## W2In2PGe in Amm2, orthorhombic
LDA results
energy of formation: 0.06 eV/atom